Calculated properties

At the AM05 level, Y2InN (space group #12) shows a density of states within about 0.4 eV of the Fermi level of 0.582 states/eV per atom. At the r2SCAN meta-GGA level, Zr8Fe3Ni (space group P422) shows a density of states within about 0.4 eV of the Fermi level of 0.965 states/eV per atom, a highest zone-centre vibration of the computed cell of 263.8 cm⁻¹ and an energy of mixing from Zr2Ni and Zr2Fe in the I4/mcm structure of 0.729 meV/atom. According to WC, Ta3Mo2Rh (space group #123) has a density of states within about 0.4 eV of the Fermi level of 0.660 states/eV per atom. According to LAK, SrAgCuSi2 (space group #22) has a density of states within about 0.4 eV of the Fermi level of 0.313 states/eV per atom. At the MS-PBEl level, Sc2ZrPdPt2 (space group C2/c) (+2% biaxial strain in the (001) plane) shows a density of states within about 0.4 eV of the Fermi level of 0.492 states/eV per atom. According to HSE06 hybrid DFT, In2Ga3Ge (space group #6) has a density of states within about 0.4 eV of the Fermi level of 0.369 states/eV per atom. At the DFT (PBEsol) level, Sn5SiC6 (space group #8) shows a density of states within about 0.4 eV of the Fermi level of 0.146 states/eV per atom, a highest zone-centre vibration of the computed cell of 1009 cm⁻¹ and an energy of mixing from SiC and SnC in the Imm2 structure of 69.76 meV/atom. According to r²SCAN+rVV10, TaNbCr4 (space group #119) has a density of states within about 0.4 eV of the Fermi level of 0.999 states/eV per atom. According to DFT (PBEsol), Fe4CoNi (space group #10) has a density of states within about 0.4 eV of the Fermi level of 0.997 states/eV per atom, a spin polarisation near the Fermi level of -52.45 %, a highest zone-centre vibration of the computed cell of 314.0 cm⁻¹ and a largest spin moment on one atom of 2.619 μB. At the r2SCAN meta-GGA level, La3GaO (space group #221) shows a density of states within about 0.4 eV of the Fermi level of 0.656 states/eV per atom. According to r2SCAN meta-GGA, HfZrSc2Ga4Sb4 (space group I4mm) has a density of states within about 0.4 eV of the Fermi level of 0.475 states/eV per atom, a highest zone-centre vibration of the computed cell of 251.8 cm⁻¹ and an energy of mixing from HfSc3Ga4Sb4 and HfZr3Ga4Sb4 in the I4mm structure of 17.01 meV/atom. According to rVV10, Nb2CSeTe (space group Cm) has a density of states within about 0.4 eV of the Fermi level of 0.299 states/eV per atom and a highest zone-centre vibration of the computed cell of 559.7 cm⁻¹. According to r²SCAN+rVV10, NiRh3Al8 (space group #221) has a density of states within about 0.4 eV of the Fermi level of 0.431 states/eV per atom. At the r2SCAN meta-GGA level, SrLaAu4 (space group #65) shows a density of states within about 0.4 eV of the Fermi level of 0.556 states/eV per atom and a highest zone-centre vibration of the computed cell of 132.7 cm⁻¹. At the HSE06 hybrid DFT level, BaHfRhP2 (space group #22) shows a density of states within about 0.4 eV of the Fermi level of 0.306 states/eV per atom and a highest zone-centre vibration of the computed cell of 353.3 cm⁻¹. According to DFT-LDA, PdSe5 (space group #10) has a density of states within about 0.4 eV of the Fermi level of 0.338 states/eV per atom.